Computed values

DFT-PBEsol gives NaZrPO5 (space group C2/c) a m_e* of 1.33 m₀.